PBE0-D3(BJ)//ωB97X-D3(BJ) run on gas-phase reaction SiCl(CH3)3 + Si(OH)(CH3)(OSiH3)2 → Si(CH3)(OSiH3)2(OSi(CH3)3) + HCl, second reactant: a molecular model of a silanol beside a methyl; surface modeled: a low-k organosilicate (remark: not checked against measurements) finished: ΔH_r(T = 298 K) = -16.2 kJ mol⁻¹
rev-vdW-DF2 run on Ta(HBr)(NH)Br2 on N-terminated ε-TaN(10-11) (remark: some starts fell apart, so it may be short-lived) finished: net QTAIM charge on the adsorbate = -0.63 e, ΔΦ upon adsorption (1 adsorbate per 1.12 nm²) = -0.27 eV, harmonic ν_max of the adsorbate = 3320 cm^-1
optB88-vdW//r2SCAN+rVV10 run on bare W(110) slab, reaction BuPO3H2 → C4H10O3P* + H* (by C-H scission; BuPO3H2 = butylphosphonic acid), cell footprint 1.13 nm² (remark: r2SCAN+rVV10 missed its lab check on barriers) finished: ΔE‡ (from the adsorbed state) = 0.89 eV, ΔE‡ relative to the separated reactants = -0.94 eV
transition-state theory on HSE06-D3(BJ)//r2SCAN+rVV10 run on bare Ge(100) in the p(2×2) buckled-dimer reconstruction, reaction PCl3 → PCl2* + Cl*, 1.28 nm² supercell, gas pressure 10 Pa (remark: r2SCAN+rVV10 missed its lab check on sticking probabilities; a lower path may exist) finished: Arrhenius activation energy at 250 °C, relative to the adsorbed state = 0.41 eV, log10 k_fwd (k_fwd in s⁻¹, adsorbed reactant) at 250 °C = 9.0, base-10 logarithm of the reverse rate coefficient in s⁻¹ at 250 °C = -4.0, base-10 logarithm of the per-site forward rate in s⁻¹ at 250 °C, assuming no reverse reaction = 4.3
r2SCAN run on amorphous InGaZnO4 (cooled at 3 K/ps), In atom (neighbours O at 2.13, 2.16, 2.18, 2.18 and 2.22 Å; nearest metal Ga at 3.10 Å; 2.36 Å from the defect) at an O vacancy (charge +1; the missing O was bonded to 3 In; nearest metals In at 1.8 Å, In at 2.3 Å, In at 2.4 Å, Ga at 2.9 Å and Ga at 3.5 Å) (remark: a learned potential made the glass; it may ionize in a larger cell; this form is never the stable one in HSE06) finished: s-orbital spin population in the atom's PAW sphere = 0.008 electrons, spin-up minus spin-down p occupancy of the atom's PAW sphere = 0.004 electrons, net spin of d character in the atom's projector augmented-wave sphere = 0.002 electrons
r2SCAN+rVV10//rev-vdW-DF2 run on reaction Rh(Me-amd)* + H* → Rh* + HMe-amd* on Si-terminated MnP-type RhSi(011) (axes b < a < c), HMe-amd: N,N'-dimethylacetamidine, Me-amd: N,N'-dimethylacetamidinate (remark: the same calculation in rev-vdW-DF2 missed its lab check; the saddle is only one stage's, and another may be higher; DFT didn't follow the whole path) finished: activation barrier with respect to the separately adsorbed reactants = 0.88 eV
r2SCAN ΔSCF on r2SCAN+rVV10 geometries run on clean (100) surface of TiN, C atom (bonded to 3 H and Si; one of 3 alike) of intact adsorbed trimethyl(pyrrolidino)silane, θ = 0.86 nm⁻² (remark: not checked against measurements; the hole is probably overscreened in this small cell) finished: core-level C 1s binding-energy shift (relative to C bonded to 3 H and Si in gaseous SiMe3(NC4H8), after adding the adsorbate-free surface's work function) = -1.22 eV, final-state (screening) part of the C 1s shift (relative to C bonded to 3 H and Si in gaseous SiMe3(NC4H8), after adding the adsorbate-free surface's work function) = -2.10 eV
HSE06 run on 4H-silicon carbide, W dopant on a C site, Wyckoff 2b site, 4-fold coordinated by Si, mean neighbour distance 1.88 Å (remark: spin-orbit coupling matters here, and is left out; less sure for a partly filled d or f shell; the host's gap may be too narrow) finished: (+3/+2) thermodynamic transition level above the valence band edge = 0.62 eV, (+3/+2) thermodynamic transition level below the conduction band edge = 2.52 eV, (+2/+1) thermodynamic transition level above the valence band edge = 1.25 eV, (+2/+1) thermodynamic transition level below the conduction band edge = 1.89 eV, (+1/0) thermodynamic transition level above the valence band edge = 1.75 eV, (+1/0) thermodynamic transition level below the conduction band edge = 1.39 eV [measured: SiC (4H, P63mc): defect level below the conduction band 1.45 eV (for W, deep donor (+/0), approximate optical photoionization threshold, photo-induced absorption threshold)]
r2SCAN+rVV10 run on hydroxylated monoclinic HfO2(-111), with 2.3 terminal OH and 2.3 bridging OH per nm², reaction O-H* + Mo(NtBu)2(NMe2)2 → O-Mo(NtBu)2(NMe2)* + HNMe2 (first ligand exchange), 1.31 nm² cell finished: ZPE correction to the adsorption energy of the unreacted adsorbed state = 0.08 eV, ZPE correction to the reaction energy, separated reactants → separated products = 0.02 eV
transition-state theory on optB88-vdW//r2SCAN+rVV10 run on bare Ru(0001) slab, reaction RuO4 → RuO3* + O* at a full inhibitor layer of acetylacetone (enol) (bound by Hacac → C5H7O2* + ½ H2; 2.5 per nm²), less one molecule per cell,, 1.57 nm² supercell, gas pressure 10 Pa (remark: not checked against measurements; other bonds change too; with estimated vibrations) finished: log10 of the site-normalized net reaction rate in s⁻¹ at 150 °C, with competing channels neglected = 4.3, log10 of the site-normalized net reaction rate in s⁻¹ at 250 °C, with competing channels neglected = 4.3, log10 of the site-normalized net reaction rate in s⁻¹ at 350 °C, with competing channels neglected = 4.2
ωB97M(2)//PBE0-D3(BJ) run on gas-phase reaction TiCp2Me2 + H2O → TiCpMe2(OH) + CpH (remark: not checked against measurements; the barrier from the reactants' complex may be much higher) finished: enthalpy of activation at 298 K (one step, relative to separated reactants) = 115.9 kJ mol⁻¹
transition-state theory on ωB97M(2)//PBE0-D3(BJ) run on gas-phase reaction GaCp + H2O → Ga(OH) + CpH (remark: not checked against measurements; the barrier from the reactants' complex may be much higher) finished: lg(k′/s⁻¹) at 200 °C and 100 Pa coreactant partial pressure, pseudo-first-order = -5.7, lg(k′/s⁻¹) at 300 °C and 100 Pa coreactant partial pressure, pseudo-first-order = -4.1, lg(k′/s⁻¹) at 400 °C and 100 Pa coreactant partial pressure, pseudo-first-order = -3.0
r2SCAN+rVV10 run on polar orthorhombic Hf0.5Zr0.5O2 (space group 29) with cation-site Mg at 3.12% and compensating O vacancies on 1.56% of the O sublattice, biaxially strained (+2%) (001) film, single Zr16Hf15MgO63 SQS, coherent polarization reversal by exchange of the polar and nonpolar spacer layers (remark: this method missed its lab check; the path passes a structure below both polar states; real films switch at far lower fields) finished: intrinsic E_c from the steepest slope of the path (forward) = 33.6 MV/cm, intrinsic coercive field from the maximum slope of the switching path, backward = 22.2 MV/cm
r2SCAN run on Σ7 (21-30)[0001] symmetric tilt grain boundary in hcp Os finished: site-to-nucleus distance of the largest interstitial site = 2.11 Å
r2SCAN+rVV10 run on Si40C44H60 model of a-SiC:H at 42 at% H, one Ar atom, transition state at a single cell's bottleneck: centre to nearest atom of the empty glass 1.6 Å, shortest guest–glass separation Ar···H 2.02 Å (remark: the glass is a bond-switching model) finished: Ar Bader charge = -0.03 e, largest shift in position of a host atom = 1.24 Å, deformation energy of the glass = 0.55 eV
ωB97M-V/SMD//B3LYP-D4 with no outer waters run on [BiF4(H2O)]⁻(aq), distorted SPY-5, singlet finished: q_IAO(Bi) = 1.86 e, average net charge per F ligand from IAO population analysis = -0.74 e, total IAO partial charge of the H₂O ligand = 0.09 e, most positive IAO partial charge among the hydrogen atoms = 0.423 e
PBEsol run on monoclinic (P21/c) ZrO2 with N on 1.56% of the anion sites and F on 1.56% of the anion sites, fully relaxed Zr32O62NF supercell (remark: not checked against measurements) finished: shortest pseudocubic lattice parameter = 5.138 Å, intermediate pseudocubic lattice parameter = 5.208 Å, max(a_pc, b_pc, c_pc) = 5.304 Å
scalar-relativistic r2SCAN run on isolated neutral N–Sb diatomic system, energetically lowest electronic state obtained finished: energy of the HOMO with the atoms 1 Å apart = -3.02 eV, energy of the HOMO with the atoms 1.1 Å apart = -3.75 eV, energy of the HOMO with the atoms 1.2 Å apart = -4.70 eV, energy of the HOMO with the atoms 1.3 Å apart = -5.44 eV, energy of the HOMO with the atoms 1.4 Å apart = -5.96 eV, energy of the HOMO with the atoms 1.5 Å apart = -6.34 eV
transition-state theory on r2SCAN+rVV10 run on H-passivated Si(100)-2×1 with each dimer atom bonded to one H, (1-ethyl-1,4-cyclohexadiene)(ethylbenzene)ruthenium adsorbed, cell footprint 1.18 nm² (remark: not checked against measurements) finished: base-10 logarithm of the rate constant for desorption of the intact molecule in s⁻¹ at 150 °C = 11.9
r2SCAN run on alpha-quartz silicon dioxide [P3221], complex formed by a Mg dopant on a Si site and interstitial H, overall spin moment 0 μB when the defect charge is +1, 1 μB when it is 0, metastable arrangement when it is +1 (remark: it has rearranged away from the named sites; one vibration describes it poorly; such values missed their lab check) finished: accepting-mode phonon energy ħΩ for charge state +1, along the +1/0 configuration coordinate = 43 meV, Huang–Rhys factor on the q = 0 potential energy surface, starting from the q = +1 structure = 170, accepting-mode phonon energy ħΩ for charge state 0, along the +1/0 configuration coordinate = 28 meV, PL band width W(0 K) for electron capture by the +1 state = 0.90 eV
optB86b-vdW on r2SCAN geometries run on TaC [Fm-3m], Ru on Ta's site (remark: not checked against measurements) finished: E_sol(Ru), μ_Ru = E_bulk(Ru), μ_Ta = E_bulk(Ta) = 3.21 eV
DD-RSH-CAM run on zirconium orthosilicate [I41/amd], Bi dopant on a Zr site finished: d_NN(Bi–O) at q = +1 = 2.13 Å, off-centre displacement of the Bi atom at charge +1 = 0.00 Å, d_NN(Bi–O) at q = 0 = 2.21 Å, off-centre displacement of the Bi atom at charge 0 = 0.00 Å, d_NN(Bi–O) at q = -1 = 2.29 Å, off-centre displacement of the Bi atom at charge -1 = 0.00 Å
r2SCAN run on Si2CN4 [Aea2], interstitial F finished: Bader charge on F for defect charge state q = -1 = -0.89 e
PBEsol ΔSCF on r2SCAN+rVV10 geometries run on beta-Si3N4 (0001) (clean surface), Hf atom (in Cl3Hf; bonded to 3 Cl, and to 3 N of the surface) of the adsorbed product of the step HfCl4 → HfCl3* + Cl*, θ = 0.67 nm⁻² (remark: not checked against measurements; the surface is metastable, as it has a lower form; the product may have lower forms; less sure, as electrons probably drifted into a level that the hole pulls down; less sure for a transition metal in a compound) finished: Hf 4f7/2 binding energy shift relative to Hf bonded to 4 Cl in gas-phase HfCl4 = -1.44 eV
HSE06-D3(BJ)//r2SCAN+rVV10 run on a-Al2O3 slab with 7.2 surface OH per nm², reaction [C6H5S]* + MoCl5 → Cl* + [C6H5S]MoCl4 at a full inhibitor layer of benzenethiol (bound by PhSH + OH* → C6H5S* + H2O; 2.7 per nm²), cell footprint 1.11 nm² (remark: not checked against measurements; one patch of a glass that a learned potential made; the slab has a lower form) finished: overall reaction energy, separated reactants to separated products = -0.60 eV
HSE06 on r2SCAN geometries run on amorphous indium gallium zinc oxide with an atomic ratio of In:Ga:Zn = 3:1:2, H atom (neighbours Zn at 1.72 Å (which has 4 O), Zn at 1.89 Å (5 O); nearest O at 2.04 and 2.38 Å) with the most spin in its sphere at interstitial H (charge 0; as H on metal; nearest metals Zn at 1.7 Å, Zn at 1.9 Å, Zn at 2.7 Å, In at 3.0 Å and Zn at 3.1 Å) (remark: a learned potential made the glass; the structure isn't a minimum in HSE06; this form is never the stable one in HSE06) finished: ¹H isotropic hyperfine coupling constant = 916 MHz, smallest-magnitude eigenvalue of the ¹H hyperfine matrix = 913 MHz, middle eigenvalue of the ¹H hyperfine matrix (ordered by magnitude) = 914 MHz, ¹H hyperfine coupling tensor principal component (largest in magnitude) = 921 MHz
ωB97M-V//ωB97X-D3(BJ) run on gas-phase reaction TaOCl3⁻ → TaOCl2 + Cl⁻ (remark: not checked against measurements) finished: reaction energy for dissociation at 0 K = 2.93 eV
rev-vdW-DF2//r2SCAN+rVV10 run on Si0.5Ge0.5(100)-(2×1), with one H on each dimer atom, reaction Ge2H6 → GeH2(GeH3)* + H* (opening one of the surface's Si-Ge bonds), 1.22 nm² cell (remark: not checked against measurements; one random arrangement of the alloy) finished: reaction energy from the separated reactants to the adsorbed products = -0.50 eV
ωB97M-V/SMD//B3LYP-D4 with 12 explicit outer waters run on the aqueous equilibrium [Si(OH)4] + C4H6O6 ⇌ [Si(C4H5O6)(OH)3] + H2O, ligand, in any protonation state: L-tartrate (remark: not checked against measurements, and ωB97M-V/SMD's mean absolute error on binding constants is 1.8 log units) finished: log K at 25 °C = 0.6, ΔG°_rxn(25 °C) = -3.4 kJ mol⁻¹
LDA run on polar orthorhombic ZrO2 (space group 29) with cation-site Sc at 6.25% and compensating O vacancies on 1.56% of the O sublattice, (001) epitaxial film, biaxial strain of -1%, alloy modelled by one Zr30Sc2O63 SQS, spatially uniform switching by oxygen transit through the metal planes, via Pbcm (remark: not checked against measurements) finished: switching barrier E_b = 132.7 meV per formula unit, ΔE between final and initial polarization states, E_final − E_initial, with dopants kept on their original sites = 1.4 meV per formula unit, P_s = ΔP/2 along the c axis = 66.4 μC cm⁻²
r2SCAN run on tantalum disilicide [P6222], interstitial Ag finished: Bader charge on Ag = -1.71 e, Ag magnetic moment = 0.0 Bohr magnetons, defect relaxation volume = 25.9 Å³, shortest silver-silicon distance = 2.25 Å, shortest silver-tantalum distance = 2.73 Å
RPBE//rev-vdW-DF2 run on elementary step CH3C(CH3)N* + O* → CH3C(CH2)N* + OH* on Co(0001) finished: activation barrier with respect to the separately adsorbed reactants = 1.04 eV